Simulation summary

InAlO3 (P63/mmc) by r2SCANh → calculated smallest valence-to-conduction band separation at the same k-point 4.29 eV, calculated fundamental gap including spin–orbit effects 3.97 eV, theoretical density 5.85 g/cm3, energy relative to the most stable decomposition products 33 meV atom⁻¹
Cs2MgS3 (Pbcm, no. 57) by HSE06 → calculated smallest valence-to-conduction band separation at the same k-point 3.21 eV
LiSnSi3P4 (C2/m, no. 12) by HSE06 → calculated smallest valence-to-conduction band separation at the same k-point 1.37 eV
NH4Cd2F5 (P21/m, no. 11) by HSE06 → calculated smallest valence-to-conduction band separation at the same k-point 5.83 eV, calculated fundamental gap including spin–orbit effects 5.75 eV
LiCa3AlAs2S2 (P2/m, no. 10) by HSE06 → calculated smallest valence-to-conduction band separation at the same k-point 1.72 eV
HgTe (Pnma, no. 62) by HSE06 → calculated smallest valence-to-conduction band separation at the same k-point 1.40 eV [measured: HgTe (zincblende, F-43m): band gap 0.0 eV (298 K, zero-gap, direct)]
BiMnSbSeS3 (Cmc21, no. 36) by HSE06 → calculated smallest valence-to-conduction band separation at the same k-point 1.85 eV
K2CuPO4 (C2/m, no. 12) by HSE06 → calculated smallest valence-to-conduction band separation at the same k-point 4.19 eV, theoretical density 2.97 g/cm3, energy relative to the most stable decomposition products 3 meV atom⁻¹
Na4TiTeSe3 (P21, no. 4) by HSE06 → calculated smallest valence-to-conduction band separation at the same k-point 2.46 eV, calculated fundamental gap including spin–orbit effects 2.43 eV
(CO2)2(SO3) (C2) by HSE06 → calculated smallest valence-to-conduction band separation at the same k-point 6.39 eV
TaCoSi (F-43m, no. 216) by r²SCAN → calculated smallest valence-to-conduction band separation at the same k-point 1.90 eV
Al2Ge5O13 (C2/c, no. 15) by HSE06 → calculated smallest valence-to-conduction band separation at the same k-point 4.90 eV
ordered Cd0.5Zn0.5S (Pmn21, no. 31) by HSE06 → calculated smallest valence-to-conduction band separation at the same k-point 2.62 eV, calculated fundamental gap including spin–orbit effects 2.62 eV
MgZnBe2Se4 (I-4) by HSE06 → calculated smallest valence-to-conduction band separation at the same k-point 3.60 eV
Mg3InGaO6 (R3m, no. 160) by r²SCAN → calculated smallest valence-to-conduction band separation at the same k-point 2.90 eV
ordered GaSb0.2As0.8 (P21, no. 4) by HSE06 → calculated smallest valence-to-conduction band separation at the same k-point 1.28 eV, calculated fundamental gap including spin–orbit effects 1.13 eV